First-principles data

crystal	symmetry	method	width of hyperbolic range [eV]	mean interband ε2 from 800 to 2500 nm
intermetallic Y3RuPt2	P4/mmm, No. 123	r²SCAN	0.00	35
Sc2Zn3In3	Pmmm	r²SCAN	0.00	25
intermetallic MnRh4Zn3	Pmmm, No. 47	r²SCAN	0.00	40
intermetallic SrY2Pd3	P4/mmm, No. 123	r²SCAN	0.00	15